Simulation summary

compound & symmetry & system & theory & excitation energy of the lowest bright exciton (using the HSE06 band gap) [eV] \\
\hline
La₆MoO₁₂ & R3̄, no. 148 & gap: HSE06 & the Bethe-Salpeter equation (on r2SCAN's bands, from HSE06's gap) & 3.68 \\
NaReO₄ & I4₁/a, no. 88 & gap: HSE06 & the Bethe-Salpeter equation (on r2SCAN's bands, from HSE06's gap) & 3.30 \\
MgZn₂O₃ & Cmc2₁, no. 36 & gap: HSE06 & the Bethe-Salpeter equation (on r2SCAN's bands, from HSE06's gap) & 3.15 \\
SrAl2S4 & Cccm & gap: HSE06 & the Bethe-Salpeter equation (on r2SCAN's bands, from HSE06's gap) & 4.83 \\